LC-ωPBE run on Rb3PtH5 (space group #127), neutral vacant rubidium site (8-fold site), 36-atom host supercell finished: theoretical widest gap near the Fermi level = 4.693 eV, theoretical gap between filled and empty levels = 2.986 eV, net spin moment of the cell = 1 μB, largest spin moment on one atom = 0.457 μB